Calculated properties

## trigonal Mg$_6$RhIn$_2$ intermetallic (P31m, trigonal), neutral Rh-on-In antisite, 54-atom cell
vdW-DF2 results
density of states within about 0.4 eV of the Fermi level: 0.390 states/eV per atom

## BaFe2Al9 (P6/mmm)
HSE12s results
density of states within about 0.4 eV of the Fermi level: 0.437 states/eV per atom

## TaWS$_3$Se, neutral missing S atom (site 2 of 3) in a sheet, 36-atom cell
PBEsol results
density of states within about 0.4 eV of the Fermi level: 0.415 states/eV per atom

## MnFe3N4 (I-42m), Cu substituting for Mn, 1 in 4
r2SCAN+rVV10 results
density of states within about 0.4 eV of the Fermi level: 0.584 states/eV per atom